Computed values

Formula  Symmetry  Case  Theory  Result
Ti<sub>2</sub>W<sub>2</sub>Cu  Cm  +2% uniaxial strain along [010]  LAK  density of states within about 0.2 eV of the Fermi energy 0.864 states/eV per atom
In<sub>2</sub>GaSb<sub>3</sub>  Imm2  -  vdW-DF-cx  minimum optical phonon frequency ω<sub>min</sub> at the Γ point (imaginary modes negative) 36.50 1/cm